Calculated properties

PBE gives TiHf2SiO8 [I-4m2] an effective mass of electrons of 1.71 m0.

LDA predicts that a sheet of CdBr2 has an effective mass of electrons of 0.43 m0.

PBE+D3(BJ) gives Ga3AlN4 [Pm] an effective mass of electrons of 0.20 m0.

r2SCAN gives SnTiSr2O6 [P4/mmm] (pressurized to 7.5 GPa) (remark: doubtful) an effective mass of electrons of 1.80 m0.

PBE gives SnSi2O6 [C222] (under biaxial strain of -1.5% in the (100) plane) an effective mass of electrons of 0.64 m0.

LDA gives Ti2ZrGeO8 [P2] (uniaxial [010] strain of -1.5%) an effective mass of electrons of 0.92 m0.

r2SCAN predicts that Li5SbO5 [C2/m] has an effective mass of electrons of 0.56 m0.

LDA gives Sc2YInO6 [R3] (+1.5% biaxial strain in the (0001) plane, other dimensions held) an effective mass of electrons of 0.52 m0.

PBEsol gives ordered K0.5Na0.5Cl [P-3m1] (under biaxial strain of -0.75% in the (0001) plane) an effective mass of electrons of 0.42 m0.

LDA gives W4Se3Te5 [P3m1] an effective mass of electrons of 0.48 m0.

PBEsol gives AlInZn3O6 [R3m] (under biaxial strain of -3% in the (0001) plane) an effective mass of electrons of 0.25 m0.

PBEsol gives ordered InP0.75As0.25 [Amm2] an effective mass of electrons of 0.04 m0.

PBEsol gives ordered Cd0.5Zn0.5S [P3m1] ((0001) biaxial strain, ε∥ = +1%, ε⊥ = 0) an effective mass of electrons of 0.14 m0.

r2SCAN gives Sn2RbSb3O12 [R-3] an effective mass of electrons of 0.39 m0.

PBEsol gives a 2D sheet of MoS2 an effective mass of electrons of 0.45 m0.

r2SCAN predicts that Sc2Se3 [Pnma] ((100) biaxial strain, ε∥ = +2%, ε⊥ = 0) has an effective mass of electrons of 0.67 m0.

PBEsol gives ZrWO5 [Pmn21] (+1.2% biaxial strain in the (010) plane) an effective mass of electrons of 0.61 m0.

vdW-DF-cx gives GeZr3O8 [Pmmm] (remark: doubtful) an effective mass of electrons of 0.99 m0.

RPBE predicts that PbGeSSe [Pmn21] (+3% shear strain between [001] and [100]) has an effective mass of electrons of 0.21 m0.

LDA gives YLaO3 [P-3m1] an effective mass of electrons of 1.05 m0.

revTPSS gives NbLaSr2O6 [I4/m] an effective mass of electrons of 0.91 m0.

GLLB-SC predicts that GeSi3O8 [P-4] has an effective mass of electrons of 0.68 m0.

PBEsol predicts that ordered Ge0.125Si0.875C [Cm] (in the unit cell of SnSi7C8) (remark: doubtful) has an effective mass of electrons of 0.35 m0.

SCAN predicts that GaIn3Sc3N7 [R3m] has an effective mass of electrons of 0.37 m0.

r2SCAN+D3(BJ) gives RuO4 [P-43n] (pressurized to 0.5 GPa) an effective mass of electrons of 2.17 m0.

RPBE predicts that GaAl2P2As [Cm] has an effective mass of electrons of 0.28 m0.

PBEsol gives B5P2As2Sb [I-4m2] (remark: doubtful: the gap is so narrow that the bands may be inverted) an effective mass of electrons of 0.34 m0.

PBEsol+SOC gives cubic CdF2 (under uniaxial strain of -4.5% in the [110] direction, other dimensions fixed) an effective mass of electrons of 0.38 m0. In the lab, unstrained CdF2 (Fm-3m) shows an electron mass of 0.4 m_e.

LDA predicts that WSSe [Cm] (+0.8% biaxial strain in the (100) plane) (remark: doubtful) has an effective mass of electrons of 0.48 m0.

PBEsol predicts that a 2D sheet of Pt2TiS2Se4 (uniaxial strain of -1% parallel to the shortest primitive vector) has an effective mass of electrons of 0.72 m0.

PBE predicts that ilmenite-type MgGeO3 has an effective mass of electrons of 0.35 m0.

mBJ gives Zr3Sr2BaO9 [P-3m1] an effective mass of electrons of 0.60 m0.